Simulation summary

Formula & Symmetry & System & Method & Result & measured \\
\hline
FeIr & Pm-3m & - & r²SCAN & largest atomic moment 3.35 μB; magnetisation 0.00 T; size of the spin polarisation at Fermi level 0.00 %; lead of parallel spins over the best other order -138 meV per magnetic atom & - \\
Ba3Hf2O7 & No. 139 & - & HSE06 & volume 15.8 Å³/atom & - \\
HfMn & Pm-3m & - & PBEsol+DMFT at 600 K with a fixed double counting, paramagnetic & paramagnet's gap by DMFT 0.0 eV; mass enhancement by DMFT 2.00; electronic heat capacity coefficient γ by DMFT, per formula unit 18.2 mJ/(mol K²); largest instantaneous local moment along one axis by DMFT 2.27 μB; paramagnet's largest lasting local moment along one axis by DMFT 1.20 μB & - \\
LiPN2 & No. 122 & - & r2SCAN+rVV10 & formation energy -1.01 eV/atom & - \\
Mn3Nb6O11 & No. 164 & - & r²SCAN & largest atomic moment 4.14 μB; magnetisation 0.00 T; lead of parallel spins over the best other order -48 meV per magnetic atom & - \\
Bi2Sn3Se6 & No. 63 & - & HSE06 & theoretical least direct gap 0.63 eV; theoretical band gap with spin-orbit coupling 0.00 eV & - \\
Mg4Pt2Ag & No. 71 & non-spin-polarized & r²SCAN & volume 16.7 Å³/atom & - \\
Ag2GeO3 & No. 19 & - & DD-r2SCANH with spin-orbit coupling & theoretical band gap 1.68 eV & Ag2GeO3 (phase not stated): band gap 1.8 eV \\
Al2V2O7 & No. 15 & - & r2SCAN+U & shear modulus 56 GPa; Young's modulus 148 GPa & - \\
ScAlO3 perovskite & Pnma & - & r²SCAN & formation energy -3.57 eV/atom & - \\
(001)-oriented Y5Al3C4 surface & No. 12 & - & r²SCAN & surface energy 1.15 J/m2 & - \\
GdCuO2 & No. 166 & - & r2SCAN+U+rVV10 & shear modulus 31 GPa; Young's modulus 86 GPa & - \\